Computed values

When ZnSc2SnN4 (space group Pm) (on the lattice of ZnGa2SnN4) is calculated with r2SCAN, the mean distance to the nearest neighbour is 1.983 Å and the mean distance from the Sc site to its 4 nearest neighbours is 2.019 Å. We ran PBEsol+DMFT on Li3CuCl6 (space group R3) and found that its theoretical band gap is 0.0 eV. When NbW2CrN2 (space group P4mm, #99) is calculated with MACE-MPA-0 (machine-learned potential), the shear modulus (Hill average) is 107.7 GPa, the Young's modulus (Hill average) is 290.3 GPa, the elastic constant C11 is 443.3 GPa, the elastic constant C12 is 304.4 GPa, the elastic constant C13 is 213.8 GPa and the elastic constant C33 is 520.1 GPa. When Co2Rh3Al3 (space group P4/mmm, #123) is calculated with PBEsol (remark: without LO-TO splitting), the highest zone-center phonon frequency is 363 cm-1.